Task: estimate the PBE result for Mn3O2F4 (Pmn21).
Answer: net magnetic moment μ 1.44 μB per atom

Q: What does r2SCAN give for CrLiNaF₅ (P1̄, No. 2)?
A: The net magnetic moment μ is 0.38 μB per atom.

Q: What does PBE give for Al₂Ce₂GeSi (Imm2, No. 44) (under uniaxial strain of +2% in the [001] direction, other dimensions fixed)?
A: The net magnetic moment μ is 0.32 μB per atom.

Task: estimate the SCAN result for NbVO₄ (I4̄m2, No. 119).
Answer: net magnetic moment μ 0.33 μB per atom